Simulation summary

PBEsol predicts that AlCdSbSe (R3m, #160) (biaxially strained by -1.2% in the (0001) plane) has a V/N of 28.1 Å³/atom. HSE06 gives V4Mo (R-3m) (at 12 GPa) (remark: without LO-TO splitting) a highest-frequency Γ mode without LO–TO splitting of 293 cm⁻¹.